formula; system; theory; remark; lower limit of log10 of the uptake rate on TiN(100) over that on SiO2 (250 °C); lower limit of log10 of the uptake rate on TiN(100) over that on SiO2 (400 °C); lower limit of log10 of the uptake rate on TiN(100) over that on SiO2 (550 °C); upper limit of log10 of the uptake rate on TiN(100) over that on SiO2 (250 °C); upper limit of log10 of the uptake rate on TiN(100) over that on SiO2 (400 °C); upper limit of log10 of the uptake rate on TiN(100) over that on SiO2 (550 °C)
bare TiN(100) versus amorphous SiO2 with 4.1 OH per nm²; "initial uptake of MoO2Br2 after the inhibitor butanethiol (100 Pa; a full layer wherever it stays), precursor at 10 Pa"; transition-state theory on rev-vdW-DF2//r²SCAN+rVV10 (no better than guessing on published processes); "this method missed its lab check on sticking probabilities; first steps on ideal surfaces, not a film's selectivity; one patch of a glass that a learned potential made; the limits are for a further step that takes 1 s or no time; the slab has a lower form; this approach missed its lab check on selectivity; uptake on TiN(100) is rough"; -14.9; -11.5; -10.4; -11.8; -9.1; -7.3